| Crystal | Space group | System | Theory | Remark | Result |
|---|---|---|---|---|---|
| AlCr₂N | P6₃/mmc | - | DFT (PBEsol) | - | E_form -0.4 eV per atom |
| PbTiBa₂O₆ | P4/mmm | - | r2SCAN meta-GGA | - | calculated electronic band gap 0.4 eV |
| Cu₂CaO₃ | Pmmn | +3% uniaxial strain along [100] | optB88-vdW | - | electronic density of states near the Fermi level (within about 0.4 eV) 0.312 states/eV per atom; total energy per atom referenced to zero strain 5.016 meV per atom; uniaxial tensile stress (negative in compression) 4.139 GPa |
| ordered Ba₀.₅Sr₀.₅Ga | P2/m | P-1 order with 56% unlike pairs | r2SCAN meta-GGA | doubtful: the cells may differ in a second way, such as a distortion that only some of them made, so their differences needn't come from the stated change | cell volume per atom 37 Å³/atom |